Formula, Symmetry, Functional, Result
Cs3RbZn2Cl8, P-3m1, r²SCAN+rVV10, mean Bader basin volume (Cs) 41.6 Å³; mean Bader basin volume (Rb) 24.9 Å³; mean Bader basin volume (Zn) 12.5 Å³; mean Bader basin volume (Cl) 37.1 Å³
At1 Br2 Fr1, "R-3m, rhombohedral", r²SCAN+SOC, r2SCAN gap with the coupling 1.58 eV
Al3 Au2 Cu1 Zr3, "P-62m, hexagonal", r²SCAN, field gradient Vzz (Zr) -7.24 ×10²¹ V/m²; field gradient's asymmetry (Zr) 0.89; quadrupole coupling size (Zr) 30.8 MHz; highest NQR line (Zr) 8.29 MHz; field gradient Vzz (Cu) -0.31 ×10²¹ V/m²; field gradient's asymmetry (Cu) 0.00
B1 Se2 Th3, "C2/m, monoclinic", r²SCAN+rVV10, "electrons per atom (filled shells, Se 4p) 4.3; band centre from the Fermi level (filled shells, Se 4p) -4.63 eV"
Gd1 S3 Sc1, "Pnma, orthorhombic", r²SCAN, electron effective mass 3.00 m_e
6H-B phase of Ba3NiSb2O9, -, r²SCAN+U, electron effective mass 0.35 m_e
Cr2 Fe1 Ni1, "Pmmm, orthorhombic", r²SCAN, mean interband ε2 from 800 to 2500 nm 29
HfTiCoIn, P4mm, r²SCAN, states at Fermi level with spin-orbit coupling 0.48 per eV per atom